First-principles data

triclinic TiKBr4 [P-1, No. 2] by r2SCAN+U+rVV10 -> volume 31.3 Å³ per atom
orthorhombic Fr4AtBr3 [Cmmm, No. 65] by r2SCAN+rVV10 -> volume 53.3 Å³ per atom
K3Na2I3Br2 [I4/mmm] by r2SCAN+rVV10 -> volume 39.7 Å³ per atom
cubic SnNiFeMn [F-43m, No. 216] by DFT-r2SCAN -> volume 13.7 Å³ per atom
triclinic MnK4O4 [P-1, No. 2] by r2SCAN+U -> volume 18.2 Å³ per atom
Cu5RuBr12 [C2/m] by r2SCAN+U+rVV10 -> volume 24.2 Å³ per atom
tetragonal Au2NbTa2 [I4/mmm, No. 139] by DFT-r2SCAN -> volume 17.6 Å³ per atom
rhombohedral Ga2ZnCa4 [R-3m, No. 166] by DFT-r2SCAN -> volume 27.8 Å³ per atom
rhombohedral AlAu4AgSc2 [R-3m, No. 166] by DFT-r2SCAN -> volume 17.8 Å³ per atom
triclinic Ba(OH)Cl·4H2O [P-1, No. 2] by r2SCAN+rVV10 -> volume 10.6 Å³ per atom
Y4FeGe8 [Pmm2] by DFT-r2SCAN -> volume 20.5 Å³ per atom
HoMo2SbO9 [C2/c] by DFT-r2SCAN -> volume 15.4 Å³ per atom
orthorhombic KNb3O12Te2 [Pbcm, No. 57] by DFT-r2SCAN -> volume 14.6 Å³ per atom
tetragonal Pt3Pd12Ir [P4/mmm, No. 123] by DFT-r2SCAN -> volume 14.9 Å³ per atom
cubic LuTlCs2F6 [Fm-3m, No. 225] by DFT-r2SCAN -> volume 21.9 Å³ per atom
C14 Ni3Ti2Si by DFT-r2SCAN -> volume 12.4 Å³ per atom